First-principles data

Compound & Symmetry & System & Method & Remark & Result \\
\hline
Na$_6$MnO$_4$(10-10) slab & P6$_3$mc & outermost layer Na, subsurface 2 Na & r2SCAN+U & - & E$_{SS}$ − E$_V$ (filled surface states) 0.25 eV; lowest empty surface level below the bottom of the conduction band 0.47 eV; isotropic part of the surface stress tensor (positive for tension) 0.1 N/m \\
D03-ordered triiron aluminide(110) slab & - & outermost layer Fe$_3$Al, subsurface Fe$_3$Al & r2SCAN meta-GGA & - & site-projected magnetic moment of the outermost Fe atoms 2.87 Bohr magnetons \\
LiTa$_3$O$_8$ & C2/c & Mg dopant on a Li site, in the growth that favours it most & r2SCAN with HSE06 band edges & further charges may be stable & defect formation energy with E$_F$ halfway between the VBM and CBM -1.86 eV \\
BaZnS$_2$(101) slab & Pnma & outermost layer Ba, subsurface Zn, from the bulk band edges & HSE06 hybrid DFT & - & ionization potential 5.2 eV \\
PdB$_2$O$_4$ & I-42d & S dopant on an O site, site 16e at 0.07 0.66 0.25 & r2SCAN with HSE06 band edges & - & free-to-bound emission linewidth at room temperature (electron capture in charge state +1) 0.42 eV \\
A7 phosphorus(01-15) slab & R-3m & outermost layer P, subsurface P & r2SCAN+rVV10 & - & surface formation energy 0.4 J/m^2 \\
Si2ON2 & Cmc21 & interstitial Ti & HSE06 hybrid DFT & - & trap level E$_t$ − E$_v$ (3+/2+) 0.68 eV; trap depth E$_c$ − E$_t$ (3+/2+) 5.91 eV; trap level E$_t$ − E$_v$ (2+/+) 3.72 eV; trap depth E$_c$ − E$_t$ (2+/+) 2.87 eV; trap level E$_t$ − E$_v$ (+/0) 4.77 eV; trap depth E$_c$ − E$_t$ (+/0) 1.82 eV \\
delta-tungsten mononitride & - & Ni at infinite dilution & r2SCAN meta-GGA & it replaces W & solution energy at the solubility limit -1.05 eV; volume difference relative to the pure host -1.7 Å³ per solute atom \\
Fe3S & I-4 & (100) surface, ending in Fe over S, Fe, Fe and Fe & r2SCAN meta-GGA & - & surface formation energy 0.9 J/m^2 \\
ZnSc$_2$S$_4$ thiospinel(100) slab & - & outermost layer half a layer of Zn, subsurface Sc$_2$S$_4$, from the bulk band edges & r2SCAN meta-GGA & - & electron affinity χ 5.2 eV \\
ZnMnS$_2$(10-10) slab & P3m1 & outermost layer MnS, subsurface ZnS, from the bulk band edges & r2SCAN meta-GGA & - & electron affinity χ 3.5 eV \\
MgMnGe$_2$O$_6$(010) slab & C2/c & outermost layer MgO$_2$, subsurface MnGe$_2$O$_2$ & r2SCAN+U & - & surface relaxation Δz of the outer Mg atoms (relative to the slab center, outward positive) -0.30 Å; surface relaxation Δz of the outer O atoms (relative to the slab center, outward positive) -0.03 Å \\
monoclinic zirconia & P2$_1$/c & Sr dopant on a Zr site next to a Nb dopant on a Zr site & HSE06 hybrid DFT & - & metastable trap level E$_t$ − E$_v$ (0/-) 0.94 eV; metastable trap depth E$_c$ − E$_t$ (0/-) 4.26 eV \\
cadmium orthosilicate(010) slab & Fddd & outermost layer 2 O, subsurface Cd, from the bulk band edges & r2SCAN meta-GGA & - & electron affinity χ 5.4 eV \\
wurtzite beryllium telluride(11-20) slab & - & outermost layer BeTe, subsurface BeTe, from the bulk band edges & r2SCAN meta-GGA & - & electron affinity χ 2.7 eV \\
SrCaO2 & I41/amd & N on O's site, in the growth that favours it most & r2SCAN with HSE06 band edges & - & defect formation energy with E$_F$ halfway between the VBM and CBM 1.00 eV \\
WFe$_4$Pt$_5$ & P4/mmm & neutral W vacancy, W-rich & r2SCAN meta-GGA & - & E$_f$ 1.1 eV \\
baddeleyite-type hafnium oxide & - & Si dopant on a Hf site next to a Mg dopant on a Hf site & HSE06 hybrid DFT & some electrons of Mg_Hf–Si_Hf(-4) may be the host's own; Mg_Hf–Si_Hf(-4) may not be converged & net spin magnetic moment m$_s$ at defect charge -4 0 Bohr magnetons \\
Cu2GeS3 & Imm2 & - & r2SCAN with HSE06 band edges & - & p-type limit of E$_F$ − E$_V$ -0.58 eV; E$_C$ − E$_F$ at the n-type dopability limit -0.11 eV \\
BaCaZnP$_2$ & Cmc2$_1$ & - & r2SCAN+rVV10 with HSE06 band edges & - & p-type limit of E$_F$ − E$_V$ -0.31 eV; E$_C$ − E$_F$ at the n-type dopability limit -0.37 eV \\
vanadium pentoxide & Cmcm & Ti dopant on a vanadium site & r2SCAN+rVV10 with HSE06 band edges & - & no-phonon line energy for electron trapping by the defect in charge state 0 1.91 eV; lattice reorganization energy λ (e⁻ capture, initial q = 0) 1.25 eV; mean phonon energy ħω for electron capture at q = 0 75 meV; lower-bound Huang-Rhys factor for capture of an electron by the defect with charge 0 16.5; classical electron capture barrier ΔE$_b$ (initial charge 0) 0.09 eV \\
Sc6RhTe2 & P-62m & (10-10) surface, ending in Sc over Te & r2SCAN meta-GGA & - & surface relaxation Δz of the outer Sc atoms (relative to the slab center, outward positive) -0.24 Å \\
orthorhombic yttrium fluoride & - & interstitial Cr (Cr$_{i}$) diffusion, net charge 0, unpaired electrons: 4 & HSE06 hybrid DFT & - & [0 1 0] migration barrier 0.32 eV \\
NiTi$_3$S$_6$ & P-31c & neutral Ti vacancy, site 2b at 0 0 0, Ti-rich & r2SCAN meta-GGA & - & unrelaxed formation energy E$_f$ 5.15 eV \\